HfTi2Si2 (space group P4/mbm, No. 127) | r2SCAN+SOC | calculated electronic band gap 0.00 eV
BaSrPtSi, slab cut parallel to the (11-20) plane, about 11 Å thick (on the ordered crystal's own axes), with K for the outermost Ba | DFT (PBEsol) | calculated electronic band gap 0.00 eV
MgHN (space group Ama2), (110) surface, 3.5 Å film | hybrid DFT (HSE06) | calculated electronic band gap 3.10 eV
Y4TaN5(110) (space group I4, No. 79), 21.1 Å film | DFT (r2SCAN) | calculated electronic band gap 0.00 eV
Sc2Pt2Ga3Al(010) (space group Cm, No. 8), 6.3 Å film | r2SCAN+SOC | calculated electronic band gap 0.00 eV
Sr2NiH5(100) (space group I4mm, No. 107), 7.8 Å film | optB88-vdW | calculated electronic band gap 0.00 eV
BaZnGa (space group Pnma), (010) surface, 9.7 Å film | DFT (r2SCAN) | calculated electronic band gap 0.00 eV
ZrTiV3Ir (space group R3m, No. 160) | HSEsol | calculated electronic band gap 0.00 eV
Sc4IrBi2(100) (space group I4/mcm, No. 140), 11.0 Å film | HSE12 | calculated electronic band gap 0.00 eV
CsRbOsO4 (space group I-4), (100) surface, 6.6 Å film | HSEsol+SOC | calculated electronic band gap 2.51 eV
TiNbNi2Zn2, slab cut parallel to the (10-10) plane, about 15 Å thick, with Pt for the outermost Ni | SG4 | calculated electronic band gap 0.00 eV
HfRuPdGa (space group I-4m2, No. 119) | DFT (PBEsol) | calculated electronic band gap 0.00 eV
Y3CuAl3Ge2 (space group P-62m), (10-10) surface, 18.1 Å film | DFT (PBEsol) | calculated electronic band gap 0.00 eV
BaMgS2(100) (space group Pmmn, No. 59), 12.5 Å film | hybrid DFT (HSE06) | calculated electronic band gap 3.54 eV
SrFeB(100) (space group P4/nmm, No. 129), 3.7 Å film | HSEsol | calculated electronic band gap 0.00 eV
In2Ga2Se3Te (space group Pm, No. 6), two-dimensional structure, 2 layers | HISS | calculated electronic band gap 1.79 eV